Simulation summary

Crystal & Space group & Theory & Volume per atom [Å3/atom] \\
\hline
monoclinic LaGa$_{2}$AlS$_{6}$ & C2/c & DFT (r2SCAN) & 23.5 \\
tetragonal Sr$_{3}$Ni$_{2}$O$_{6}$ & I4/mmm & r²SCAN+U & 13.2 \\